DFT results

* rhombohedral HfO2 (111) slab model (space group R3, No. 146, 5 cation layers, no substrate), indexed on a 5.1 × 5.1 × 5.1 Å cell, with 1 × (OH⁻ added on the positive face and H⁺ added on the negative face) per 44 Å² cell, faces named by its polarization as cut: r2SCAN+rVV10 (remark: not checked against measurements; the film left that phase as it relaxed, and what it became depends on the search) surface excess energy per unit area relative to the parent crystal and gaseous H2O at 0 K, averaged over both sides 0.794 J m⁻², relative energy (references: bulk monoclinic P21/c and free H2O, 0 K) 407.5 meV per cation
* a free-standing (011) film of 8 cation layers cut from polar orthorhombic (Pca21) ZrO2, polar axis c, with 2 H2O taken up on each face per 38 Å² cell: r2SCAN+rVV10 (remark: not checked against measurements; includes the effect of the field from its faces' net charge; it may have no barrier to the lower form; only metastable) surface excess energy per unit area relative to the parent crystal and gaseous H2O at 0 K, averaged over both sides 0.492 J m⁻², relative energy (references: bulk monoclinic P21/c and free H2O, 0 K) 180.0 meV per cation, excess energy over the most stable geometry identified for the same slab 27 meV per cation
* substrate-free Hf0.5Zr0.5O2 film 6 cation layers thick, cut parallel to the (001) plane of the tetragonal P42/nmc crystal, alternating Hf/Zr planes, 2 F substituting for each of 1 O per 26 Å² per side, indexed to a 3.6 × 3.6 × 5.2 Å cell: LDA on r2SCAN+rVV10 geometries (remark: not checked against measurements; the film left that phase as it relaxed, and what it became depends on the search) surface excess energy per unit area, averaged over the top and bottom surfaces and referenced to the crystal and free HF and H2O at 0 K -0.242 J m⁻², excess energy over the bulk monoclinic (P21/c) polymorph and free HF and H2O molecules at 0 K 19.9 meV per cation, energy of the exchange reaction between the bare film and HF, evolving H2O, per O replaced by 2 F (negative if exothermic) -3.114 eV, abs. face-to-face vacuum-level offset 0.00 eV
* a free-standing (0001) film of 4 cation layers cut from hexagonal (P-3m1) La2O3, indexed on a 3.9 × 3.9 × 6.1 Å cell, 2×2 cell, with 5 H2O taken up on each face per 53 Å² cell: one-shot HSE06 on r2SCAN+rVV10 orbitals and geometries (remark: not checked against measurements; the film left that phase as it relaxed, and what it became depends on the search; the phase may yet survive in DFT) surface excess energy per unit area relative to the parent crystal and gaseous H2O at 0 K, averaged over both sides -0.917 J m⁻², energy relative to the bulk hexagonal (P-3m1) phase and free H2O at 0 K -382.5 meV per cation